DFT results

second intermediate in the aqueous cleavage of the Si-N bond of Si(CH3)2(NH2)-NHSiH3 (a cluster model of SiCN) by acid hydrolysis with H3O⁺, 3 further explicit waters, etchant at 1 mol/L, associative path; at this point: adduct by B3LYP-D4/C-PCM → r(Si–N_leaving) 2.075 angstrom, internuclear separation R(Si–O) of the new bond 1.673 angstrom, new bond–leaving group bond angle 84 degrees
a-TiO₂ with an OH site density of 4.1 sites/nm², reaction O-H* + Ru(EtCp)2 → O-Ru(EtCp)* + EtCpH (Ru(EtCp)2 = bis(ethylcyclopentadienyl)ruthenium) at a full inhibitor layer of aniline (bound by aniline + OH* → C6H6N* + H2O; 2.7 per nm²), less one molecule per cell,, 1.46 nm² surface unit cell by optB88-vdW//r²SCAN+rVV10 (remark: not checked against measurements; one patch of a glass that a learned potential made) → reaction energy from the separated reactants to the adsorbed products -0.83 eV
ring-closed C(C(CH)(CH₂))CH(O)CHC(C)CHCH adsorbed on ruthenium (0001) by RPBE//rev-vdW-DF2 (remark: the same calculation in rev-vdW-DF2 missed its lab check) → formation energy relative to CH₄(g), H₂O(g) and H₂(g) 13.64 eV
Ge-doped rutile TiO₂ (6 Ge replacing Ti in 8 formula units), single SQS, relaxed to zero stress by HSE06 on r²SCAN+rVV10 geometries (remark: not checked against measurements) → E − [0.25 E(rutile TiO₂) + 0.75 E(rutile GeO₂)] 72.7 meV per formula unit
a-InGaZnO₄ at a low density of 5.24 g/cm³, O atom (bonded to 3 In and 1 Ga at 1.89 to 2.29 Å), pristine, quenched model 6 by r2SCAN meta-GGA (remark: such values missed their lab check; a learned potential made the glass) → electric quadrupole coupling constant C_Q of the O-17 nucleus 2.26 MHz, quadrupolar asymmetry 0.28
H₃PO₄-facilitated reaction of water with Si(SiH₃)₂(OH)-SiH₃ (a silicon cluster model) that breaks the Si–Si bond in aqueous solution, with 3 extra water molecules treated explicitly, 1 mol L⁻¹ etchant, direct pathway involving no adduct by LC-ωPBE-D3(BJ)/SMD//B3LYP-D4 (remark: this method missed its lab check) → ΔG‡ relative to separated reactants (Si-O forming, Si-Si breaking, 3 H transfers, 25 °C) 135.8 kJ mol⁻¹, relative free energy of the product complex (PC) at 25 °C, with the sum of the isolated reactants set to zero -53.6 kJ mol⁻¹
gas-phase dissociation InMe3(thf)⁻ (in loosely held pieces) → InMe3⁻ + THF, thf: tetrahydrofuran by ωB97M-V//ωB97X-D3(BJ) (remark: not checked against measurements; the ion is at best metastable; a dipole-bound anion wouldn't show in this basis) → D(0 K) 0.28 eV
gaseous AlMe(O2CH), name: (formato)(methyl)aluminium by binary-encounter-Bethe (BEB) theory on Hartree-Fock orbitals with an ωB97M-V threshold (remark: not checked against measurements) → σ_max (total electron-impact ionization) 10.1 Å², electron ionization (EI) cross-section peak energy 77 eV
a-HfO₂ with 6.7 F/nm², reaction Hf(CH3)* + F* + Al(CH3)3(g) → Hf(CH3)2* + AlF(CH3)2(g) at a top Hf atom (originally bonded to 5 F and 1 O), surface unit cell of 1.19 nm² by HSE06-D3(BJ)//r²SCAN+rVV10 (remark: not checked against measurements; a state may be metastable; one patch of a glass that a learned potential made; the surface is metastable, as it has a lower form) → ligand uptake energy (negative = exothermic) 0.53 eV
gaseous FeCp(SiH3)(CO), name: carbonyl(cyclopentadienyl)(silyl)iron by ωB97M-V//ωB97X-D3(BJ) (remark: not checked against measurements; a ground state's spin is unsure) → adiabatic IE with rearrangement upon ionization 6.83 eV
amorphous mixed oxide of indium, gallium and zinc in the atomic proportions 1:1:4, O atom (bonded to 2 In and 1 Zn; to 2 In and 2 Zn without the defect; 3.54 Å from the defect) at interstitial H (charge -1; as a hydroxyl; nearest metals Ga at 2.5 Å, Zn at 2.7 Å, In at 2.8 Å, Ga at 3.4 Å and Zn at 3.6 Å) by HSE06 on r²SCAN geometries (remark: such values missed their lab check; a learned potential made the glass; metals trap two of the electrons, and in HSE06 such forms are almost never as stable as charge +1; includes a lasting rearrangement of the glass; the sign means little, as η is near 1) → electric quadrupole coupling constant C_Q of the O-17 nucleus 4.16 MHz
isolated neutral Ag–In atom pair, lowest electronic state located, positive if the negative end points away from In by scalar-relativistic r²SCAN → dipole moment μ at an interatomic distance of 0.35 Å -0.78 D, dipole moment μ at an interatomic distance of 0.4 Å -0.96 D, dipole moment μ at an interatomic distance of 0.45 Å -1.02 D, dipole moment μ at an interatomic distance of 0.5 Å -0.78 D, dipole moment μ at an interatomic distance of 0.6 Å 0.74 D, dipole moment μ at an interatomic distance of 0.7 Å 0.62 D
the gas-phase ion-pair formation e⁻ + CHI3 → CHI2⁺ + I⁻ + e⁻ by PBE0-D3(BJ)//ωB97X-D3(BJ) (remark: not checked against measurements) → thermochemical threshold at 0 K 6.70 eV
a-Ga-Zn-O (cation ratio Ga:Zn = 5:1), Zn atom (bonded to 4 O at 1.91 to 2.06 Å), pristine, quenched model 2 by HSE06 on r²SCAN geometries (remark: such values missed their lab check; a learned potential made the glass) → C_Q(⁶⁷Zn) -25.9 MHz
decomposition of adsorbed CH₃C to adsorbed CH₃ and adsorbed atomic carbon on Hf/N-terminated HfN(100) by RPBE//rev-vdW-DF2 (remark: the program warned about an electronic state) → activation energy (E_a) relative to the adsorbed reactant state 1.40 eV
manganese-doped HfO₂ in the polar Pca2_1 phase, Mn on 9.38% of cation sites with compensating V_O on 4.69% of O sites, stress-free, Hf₂₉Mn₃O₆₁ SQS supercell, one configuration by DFT (PBEsol) (remark: not checked against measurements; the polar phase is strongly distorted) → lattice parameter a 5.174 angstrom, b-axis lattice parameter 5.037 angstrom, cell length c 5.063 angstrom
α-gallium nitride, As dopant on a Ga site, charge +1, spin 1/2, about C3v symmetry, nucleus: Ga with 4 N at 1.93 to 1.94 Å, 1.93 Å from the atom with the most spin, mean of 3 alike by DD-PBE0 on HSE06 geometries (remark: this charge is never the stable one) → ⁶⁹Ga quadrupole coupling constant -5.52 MHz, integrated spin magnetization in the atom's Voronoi volume 0.002 electrons
TiCl_ads + H_ads -> Ti_ads + HCl_ads on Al₃Ti(110) (Al-terminated) by rev-vdW-DF2 (remark: this method puts whole depositions too far uphill) → ΔE_rxn (species adsorbed separately) 2.24 eV
pristine TiN(100), reaction C4H9S* → C4H8 + SH* at a full inhibitor layer of butanethiol (bound by BuSH → C4H9S* + ½ H2; 5.6 per nm²), 1.78 nm² surface unit cell by transition-state theory on rev-vdW-DF2//r²SCAN+rVV10 (remark: r2SCAN+rVV10 missed its lab check on layers' densities and losses; the loss may only thin the layer; with estimated vibrations) → base-10 logarithm of the per-site net rate in s⁻¹ at 150 °C, assuming no competing reactions -15.7, base-10 logarithm of the per-site net rate in s⁻¹ at 250 °C, assuming no competing reactions -10.1, base-10 logarithm of the per-site net rate in s⁻¹ at 350 °C, assuming no competing reactions -6.3, base-10 logarithm of the per-site net rate in s⁻¹ at 450 °C, assuming no competing reactions -3.5
titanium disilicide (Cmcm), randomly distributed Si vacancies, Si-site fraction 9%, overall site fraction 6.1/100 by LDA on PBEsol geometries → DOS at E_F 0.41 states/(eV atom)
w-Ga₀.₇₅Sc₀.₂₅N:Lu with Lu at 4.17% of cation sites, stress-free, Ga₃₄Sc₁₂Lu₂N₄₈ SQS supercell, one configuration by DFT-LDA (remark: not checked against measurements) → lattice parameter a 3.262 angstrom, cell length c 5.153 angstrom
gas-phase reaction Ru(acac)2(CO)2 → Ru(acac)2(CO) + CO, acac: acetylacetonato by r²SCAN-D4//PBE0-D3(BJ) (remark: this method missed its lab check) → bond dissociation enthalpy, ΔH_298 197.9 kJ mol⁻¹
Ga dangling bond backed by two As atoms and one O atom near the Al₂O₃ interface with the cation-terminated (001) face of In₀.₅Ga₀.₅As, 0.5 Å into the In0.5Ga0.5As from interface 2, the lower cation-terminated (001) face of In0.5Ga0.5As against Al2O3, total charge 0, reaction: Ga-H + H′2 → Ga-H′ + HH′ by r²SCAN+rVV10 + transition-state theory with a kT/h prefactor (remark: one path at one site in one model; the reactants have a lower arrangement; not checked against measurements) → log10 k_f (k_f in s⁻¹, ZPE-corrected) at 125 °C 9.8, log10 k_f (k_f in s⁻¹, ZPE-corrected) at 400 °C 11.3
Zr-Al compound Zr₄Al₃ (P6/mmm), Zr interstitial, one host Al atom pushed out of its lattice position by r²SCAN + defect scattering theory (remark: not checked against measurements; less reliable, as a host atom has left its site) → Δρ_0,avg/c in the dilute limit 89.8 μΩ cm per at.%, a-axis residual resistivity per atomic percent in the dilute limit 115 μΩ cm per at.%, out-of-plane (c-axis) residual resistivity per at.%, dilute limit 39.8 μΩ cm per at.%
conversion of the adsorbed acetylacetonate complex Al(acac)I to Al(acac)* and I* on RhAl(110) terminated by a mixed aluminum–rhodium layer, acac: acetylacetonate by optB88-vdW//rev-vdW-DF2 (remark: the same calculation in rev-vdW-DF2 missed its lab check; a pose with a barely broken bond is lower; an earlier saddle may be higher; the top lies below the separated reactants or products) → activation energy (E_a) relative to the adsorbed reactant state -0.05 eV
bare α-Al2O3(0001), surface Al atom (bonded to 5 O; 0.6 Å below the adsorbate-free surface's top heavy atom) beside reacted ZnEt2 (split into C2H5Zn (on O) and C2H5 (on Al)), coverage 0.73 per nm² by PBEsol ΔSCF on r²SCAN+rVV10 geometries (remark: its lab check passed, but had no case like this; other products may be lower) → Al 2p3/2 BE shift from the substrate signal -0.09 eV
beta-silicon nitride, C-O pair (C(N)–Oᵢ), S = 1/2 center of charge +2 and roughly C1 symmetry, on the N site coordinated by 3 Si at 1.73 Å on average by PBEsol on HSE06 geometries → spin population summed over all C atoms 0.62 electrons, spin population summed over all N atoms 0.22 electrons, spin population summed over all O atoms 0.05 electrons, spin population summed over all Si atoms 0.10 electrons
methylated a-SiO₂ slab modeling SiOCH, bearing 2.8 Si-CH₃ groups and 1.4 OH groups per nm², (1,3-cyclohexadiene)(p-cymene)ruthenium adsorbed on a full inhibitor layer of acetic acid (bound by AcOH + OH* → C2H3O2* + H2O; 0.7 per nm²), 1.45 nm² surface unit cell by HSE06-D3(BJ)//r²SCAN+rVV10 (remark: not checked against measurements; one patch of a glass that a learned potential made; the slab may have a lower form) → ΔE_ads for the molecularly adsorbed state (negative = stable) -0.89 eV
wurtzite aluminum nitride, Ni at an interstitial site by DD-RSH-CAM (remark: a lower state may be missing; this method missed its lab check) → q_max (stable charge states) 2 e
a-In-Ga-O (cation ratio In:Ga = 3:1), Ga atom (neighbours O at 1.82, 1.83 and 1.83 Å; H at 1.54 Å; nearest metal Ga at 2.87 Å; 1.54 Å from the defect) at an O vacancy holding two H (charge 0; as two H on metals; the missing O was bonded to 1 In and 2 Ga; nearest metals Ga at 1.9 Å, Ga at 2.0 Å, In at 2.3 Å, In at 3.2 Å and Ga at 3.2 Å) by r²SCAN ΔSCF (remark: not checked against measurements; a learned potential made the glass) → E_B(Ga 2p) − ⟨E_B(Ga 2p, defect-free film)⟩ 0.17 eV
zinc-blende boron arsenide, Co dopant on a B site, most favourable atomic arrangement for each defect charge by HSE06 hybrid DFT (remark: not checked against measurements) → lowest eigenvalue of the elastic dipole tensor in charge state 0 (positive for lattice expansion) 4.9 eV, second-largest principal component of the elastic dipole tensor for charge state 0 (positive if the defect expands the lattice) 13.7 eV, largest principal value of the elastic dipole tensor in charge state 0 (positive for lattice expansion) 13.7 eV
two-dimensional WSe₂ monolayer, recoil ejection of Se from the surface, kick 25° from the outward normal at a random open azimuth to the Se atom, which has 3 Se-W bonds to the surface and is outermost, 1.51 nm² cell at 0 K by r2SCAN meta-GGA → mean length of its Se-W bonds to the surface (before the kick) 2.53 Å, atoms-in-molecules (AIM) charge on the kicked Se before the impulse -0.50 e, mean Bader charge on the bonded W neighbors before the kick 0.99 e